Computed values

r2SCAN predicts that α-Ti ([11-20] axis strained uniaxially by +1%) (remark: without LO-TO splitting) has a highest zone-center phonon of 171 cm-1.
PET-MAD-S 1.6 (machine-learned potential) predicts that monoclinic NbNiPt (space group C2/c, No. 15) (ε_biax = +4.5% in the (001) plane) (remark: without LO-TO splitting) has a highest zone-center phonon of 275 cm-1.
PBEsol+DMFT gives rhombohedral N2TiY (space group R-3m, No. 166) (at the lattice parameters of YHfN2) a largest lasting moment of a d shell in the paramagnet of 0.131 μB, a largest instantaneous moment of a d shell of 1.377 μB and a mass enhancement of the quasiparticles of 1.193.
r2SCAN gives tetragonal LiSb3Ti2 (space group P-4m2, No. 115) a volume of 20.4 Å³/atom.